transition state of the gas-phase ligand exchange Rh(acac)(cod) + AlI3 → Rh(cod)I + Al(acac)I2, singlet path, step 2 of 2; acac: acetylacetonate, cod: 1,5-cyclooctadiene
functional: ωB97X-D3(BJ)
Rh–O distance (bond broken in the reaction): 2.15 Å
Mayer bond order (MBO) of the Rh–O bond cleaved during the reaction: 0.24
Al–I distance (bond broken in the reaction): 2.58 Å
Mayer bond order (MBO) of the Al–I bond cleaved during the reaction: 0.75
rhodium–iodine distance for the bond that the reaction forms: 2.71 Å
Mayer bond order of the Rh–I bond formed in the reaction: 0.56

the gas-phase protolysis Rh(C2H4)2(acac) + PH3 → Rh(C2H4)2(PH2) + Hacac, Hacac: acetylacetone (enol), acac: acetylacetonate
functional: ωB97X-D3(BJ)
reacting Rh-O bond length in reactant 1: 2.05 Å
Mayer bond order (MBO) of the reactive Rh–O bond in the first reactant: 0.72
Rh Hirshfeld charge (first reactant): 0.36 e
separation between the H and P atoms of the second reactant's reacting bond: 1.42 Å
H-P Mayer BO (reacting bond, reactant 2): 0.98